Computed values

r2SCAN meta-GGA gives the point defect B_{i} in cubic titanium(III) nitride [Fm-3m, cubic] (competing low-energy geometry, B–N coordination number 4, d(B–nearest ideal N site) = 1.84 Å) (remark: rough, from a coarse k-mesh) a relaxation volume of 8.7 Å³.
r2SCAN meta-GGA predicts that As on Si's site in alpha-quartz SiO2 [P3221] (in its lowest form at each charge) (remark: not checked against measurements) has a relaxation volume (charge -1, Fermi level at the valence band top) of 20.3 Å³, a relaxation volume (charge -1, Fermi level at the conduction band bottom) of 5.4 Å³, a slope of the formation energy with tensile biaxial strain in the (001) plane (charge -1, Fermi level at the valence band top) of -99 meV/%, a slope of the formation energy with tensile strain under uniaxial stress along [100] (charge -1, Fermi level at the valence band top, minimum over orientations) of -54 meV/% and a slope of the formation energy with tensile strain under uniaxial stress along [100] (charge -1, Fermi level at the valence band top, maximum over orientations) of -17 meV/%.
DFT (PBEsol) predicts that V_{Hf}-Ti_{Hf} in orthorhombic hafnium(IV) oxide [Pca21, orthorhombic] (in the most stable geometry along its diffusion pathway) (remark: a rival form or path lies close; not checked against measurements) has a relaxation volume (charge -4, Fermi level at the valence band top) of 7.8 Å³ and a relaxation volume (charge -4, Fermi level at the conduction band bottom) of 0.4 Å³.
r2SCAN meta-GGA predicts that the point defect Re_{Al} in L12 scandium trialuminide (remark: not checked against measurements) has a relaxation volume of -1.1 Å³, a slope of the formation energy with tensile biaxial strain in the (001) plane (minimum over orientations) of -4 meV/%, a slope of the formation energy with tensile biaxial strain in the (001) plane (maximum over orientations) of 38 meV/%, a slope of the formation energy with tensile strain under uniaxial stress along [100] (minimum over orientations) of -19 meV/% and a slope of the formation energy with tensile strain under uniaxial stress along [100] (maximum over orientations) of 16 meV/%.
HSE06 hybrid DFT predicts that N on Ge's site in diamond-cubic Ge [Fd-3m] (in its lowest form at each charge) has a relaxation volume (charge 0) of -23.4 Å³, a slope of the formation energy with tensile biaxial strain in the (001) plane (charge 0) of 137 meV/% and a slope of the formation energy with tensile strain under uniaxial stress along [110] (charge 0) of 67 meV/%.
HSEsol gives Co on Si's site in 4H-SiC [P63mc] (in its lowest form at each charge) (remark: not checked against measurements) a relaxation volume (charge -2, Fermi level at the valence band top) of 4.9 Å³, a relaxation volume (charge -2, Fermi level at the conduction band bottom) of 4.2 Å³, a slope of the formation energy with tensile biaxial strain in the (001) plane (charge -2, Fermi level at the valence band top) of -61 meV/% and a slope of the formation energy with tensile strain under uniaxial stress along [100] (charge -2, Fermi level at the valence band top) of -24 meV/%.
DFT (PBEsol) gives interstitial W in wurtzite AlN [P63mc] (in the lowest form on its migration path) (remark: not checked against measurements) a relaxation volume (charge +2, Fermi level at the valence band top) of 15.9 Å³ and a relaxation volume (charge +2, Fermi level at the conduction band bottom) of 29.1 Å³.
DFT (PBEsol) predicts that the point defect Sb_{Ir} in iridium (remark: this method missed its lab check) has a relaxation volume of 5.0 Å³, a slope of the formation energy with tensile biaxial strain in the (111) plane of -180 meV/% and a slope of the formation energy with tensile strain under uniaxial stress along [100] of -52 meV/%.